Task: estimate the r2SCAN meta-GGA result for the O 1s photoelectron line of Ca3SiO (#74) (reference: IrO2, in space group 136).
Answer: binding energy from the valence band top 530.52 eV, binding energy shift 0.52 eV, initial state part of the shift -0.55 eV and screening part of the shift 1.07 eV

Q: What does r2SCAN+rVV10 give for BaSe3 (#113)?
A: The isochoric specific heat at 298 K is 0.258 J/(g K).

Q: What does r2SCAN meta-GGA give for Mn2SiSe4 olivine?
A: The nearest neighbours (Si–Se) is 2.26 Å and the nearest neighbours (Mn–Se) is 2.65 Å.

Q: What does r2SCAN+SOC give for conduction-band electrons in Cu2HgGeSe2S2 (#42) (remark: The undoped crystal's own electrons and holes change the coefficient by 10 μV/K or more up to 10¹⁸ per cm³ at 600 K and up to 10¹⁹ at 900 K, and the second set's often at heavier doping and lower temperature too. Those values hang on the gap, and on giving electrons and holes the same relaxation time. r2SCAN usually makes a gap too narrow. HSE06 gives these bands a gap of 0.81 eV)?
A: The Seebeck coefficient at 900 K (doping 1e+18 per cm³) is -105 μV/K, the Seebeck coefficient at 900 K (doping 1e+19 per cm³) is -138 μV/K and the Seebeck coefficient at 900 K (doping 1e+20 per cm³) is -133 μV/K.

Task: estimate the r2SCAN+U and HSE06 result for SrMo(BO3)2 (#148).
Answer: electronic permittivity 3.49, ionic permittivity 6.36, refractive index 1.87, birefringence 0.199, reflectance below the gap 0.091 and electronic polarisability 12.7 Å³ per formula unit

Q: What does r2SCAN meta-GGA give for Li5TaO5 (#15) (T = 300 K)?
A: The lattice thermal conductivity within one 100 nm grain (a) is 2.9 W/(m K), the lattice thermal conductivity within one 100 nm grain (b) is 2.6 W/(m K) and the lattice thermal conductivity within one 100 nm grain (c) is 2.6 W/(m K).

Task: estimate the r2SCAN+rVV10 result for Ba3Ge2N2 (#11).
Answer: vibrational free energy (50 K) 34 meV/atom, vibrational free energy (100 K) 29 meV/atom, vibrational free energy (200 K) 8 meV/atom, vibrational free energy (298 K) -24 meV/atom, vibrational free energy (600 K) -164 meV/atom and vibrational free energy (1000 K) -407 meV/atom

Task: estimate the r2SCAN+SOC result for conduction-band electrons in CaTi2SnO6 (#38).
Answer: highest power factor over relaxation time (300 K) 11 ×10¹⁰ W/(m K² s), highest power factor over relaxation time (600 K) 19 ×10¹⁰ W/(m K² s) and highest power factor over relaxation time (900 K) 23 ×10¹⁰ W/(m K² s)